First-principles data

the Ni2In3/N-terminated diamond(110) interface was studied in r2SCAN, where its interface energy equals 6.37 J/m².

LaCu2 on AlN(0001) was studied in r2SCAN, where its interface energy equals 1.42 J/m².

Within r2SCAN, the YSb/AlGaN2(000-1) interface is found to have an interface energy of 0.94 J/m².

the NbB2/ZnSe(001) interface was studied in r2SCAN, where its interface energy equals 1.16 J/m².

Within r2SCAN, the Hf5Si3/Si(111) interface, with Zn segregation is found to have an interface energy of 1.08 J/m².

the Rh2Si/Si(100) interface, with In segregation was studied in r2SCAN, where its interface energy equals 0.43 J/m².

Within r2SCAN, ErSi on Si(110), with segregated Zn is found to have an interface energy of 0.94 J/m².

Within r2SCAN, the TiRu/AlGaN2(000-1) interface is found to have an interface energy of 1.58 J/m².

Within r2SCAN, the Zr3Cu4Si2/β-Ga2O3(001) interface is found to have an interface energy of -1.93 J/m².

Within r2SCAN, VZn3 on SiGe(001) is found to have an interface energy of 0.98 J/m².

Within r2SCAN, the Hf3Si2/Si(111) interface, with Al segregation is found to have an interface energy of 0.91 J/m².

Within r2SCAN, the TiSb2/AlN(000-1) interface is found to have an interface energy of 2.10 J/m².

the Ir/BeTe(110) interface was studied in r2SCAN, where its interface energy equals 1.33 J/m².

the W2B/InAs(100) interface was studied in r2SCAN, where its interface energy equals 1.89 J/m².

the ScNi2/BeTe(001) interface was studied in r2SCAN, where its interface energy equals 0.46 J/m².

the Ta2Se/3C-SiC(110) interface was studied in r2SCAN, where its interface energy equals 1.65 J/m².

Within r2SCAN, the TiCr2/Si(110) interface is found to have an interface energy of 0.25 J/m².

Within r2SCAN, the W/H-terminated diamond(111) interface is found to have an interface energy of 2.59 J/m².

Within r2SCAN, Ni2P on β-Ga2O3(100) is found to have an interface energy of 1.35 J/m².

the Nb/AlN(000-1) interface was studied in r2SCAN, where its interface energy equals 1.93 J/m².

the ScSi/β-Ga2O3(001) interface was studied in r2SCAN, where its interface energy equals -3.07 J/m².

Within r2SCAN, the Nb3In/O-terminated diamond(111) interface is found to have an interface energy of -4.00 J/m².

the WGe2/BP(001) interface was studied in r2SCAN, where its interface energy equals 0.72 J/m².

Within r2SCAN, the TaRu/GaSb(100) interface is found to have an interface energy of 0.07 J/m².